Computed values

formula & space group & system & functional & remark & result \\
\hline
beta-Si3N4 & P63/m & N on Si's site, charge +2, Cs symmetry, local vibrational mode: the 2nd highest of 4 & RPBE at r2SCAN's lattice & may lie within the host's longitudinal optical band & harmonic wavenumber 1135 cm-1 \\
otherwise H-terminated Si(110) & - & band of the bend of H bonded to Ge and Si (mixed with the bend of SiH bonded to three Si; the lower in wavenumber of 2 such; one mode per cell) at the reacting site after the step GeH3* → GeH* + H2(g) (at two bonded surface atoms (Si-GeH3 and Si-H)), 1.3 nm² cell & rev-vdW-DF2 & the product may have lower forms & harmonic wavenumber 618 cm-1 \\
α-cristobalite SiO2(101) surface with 4.9 single silanol groups per nm² & - & band of the torsion of OH bonded to Mo (one mode per cell) at the reacting site after the step O-MoCl4* + H2O → O-MoCl3(OH)* + HCl (earlier: MoCl5 binds at O-H and loses Cl as HCl), 1.6 nm² cell & r2SCAN+rVV10 & such values missed their lab check in r2SCAN+rVV10; the product may have lower forms; less sure, as it couples to atoms that were held & harmonic wavenumber 782 cm-1; harmonic wavenumber with D in place of H 569 cm-1 \\